First-principles data

r²SCAN run on non-crystalline InGaZnO4, Ga atom (bonded to 4 O; 2.46 Å from the defect) at interstitial H (charge +1; as a hydroxyl; nearest metals Zn at 2.3 Å, Ga at 2.5 Å, Zn at 2.6 Å, Ga at 2.7 Å and Zn at 3.4 Å) (remark: such values missed their lab check; a learned potential made the glass) finished: ⁷¹Ga NMR quadrupolar coupling parameter C_Q = 11.4 MHz, EFG tensor asymmetry = 0.51
LAK on r2SCAN geometries run on amorphous mixed oxide of indium, gallium and zinc in the atomic proportions 3:1:2, O atom (bonded to 3 In; 3.12 Å from the defect) at an O vacancy (charge 0; the missing O was bonded to 2 In and 1 Ga; nearest metals In at 1.7 Å, In at 1.9 Å, Ga at 2.3 Å, In at 3.3 Å and In at 3.7 Å) (remark: such values missed their lab check; a learned potential made the glass; it may ionize in a larger cell) finished: ¹⁷O C_Q = 5.69 MHz
ωB97X-D3(BJ) run on gaseous Rh(Me-amd)(CO)2⁻, doublet, anion of: dicarbonyl(N,N'-dimethylacetamidinato)rhodium finished: zero-point vibrational energy (ZPVE) = 3.936 eV
ωB97M-V/SMD//B3LYP-D4 with 12 explicit outer waters plus a DLPNO-CCSD(T) correction found without them run on the aqueous equilibrium [Rh(H2O)6]³⁺ ⇌ [Rh(OH)(H2O)5]²⁺ + H⁺ (remark: the same calculation in ωB97M-V/SMD missed its lab check; the method's mean absolute error on like measurements is 1.9 log units) finished: dissociation constant (pKa, 25 °C) = -0.8
GGA-PBEsol run on polar orthorhombic (Pca21) Hf0.5Zr0.5O2 with Te on 3.12% of the cation sites, stress-free, one quasi-random Zr16Hf15TeO64 cell, single domain, axis 1 the long one and 3 along the polarization as counted from fluorite (remark: not checked against measurements) finished: stiffness matrix element C11 = 371 GPa, stiffness matrix element C22 = 378 GPa, stiffness matrix element C33 = 368 GPa, stiffness matrix element C23 = 127 GPa, stiffness matrix element C13 = 115 GPa, stiffness matrix element C12 = 149 GPa
PBE0-D3(BJ) run on gas-phase reaction Rh(Me-amd)(CO)2 → Rh(Me-amd)(CO) + CO, Me-amd: N,N'-dimethylacetamidinato finished: interatomic distance from rhodium to the carbon atom of the leaving ligand in the reactant = 1.846 angstrom, total Wiberg-Mayer bond order to the leaving ligand = 1.02, relaxed force constant of the bond that breaks = 327 N/m, q_Bader(leaving ligand) in the reactant = -0.12 e, bond snapping energy (electronic, unrelaxed fragments) = 243 kJ/mol
r2SCAN ΔSCF on r2SCAN+rVV10 geometries run on bare TiN(100), N atom (bonded to 3 C, and to Ti of the surface) of intact adsorbed NEt3, coverage 0.86 per nm² (remark: not checked against measurements) finished: initial-state part of the N 1s shift (relative to N bonded to 3 C in gaseous NEt3, after adding the adsorbate-free surface's work function) = 1.46 eV
r2SCAN-D4//ωB97X-D3(BJ) run on dissociative electron ionisation of an isolated ScCl3(C2H4) molecule into ScCl3⁺, neutral C2H4 and 2 outgoing electrons (remark: not checked against measurements) finished: reaction threshold energy from thermochemistry at 0 K = 11.49 eV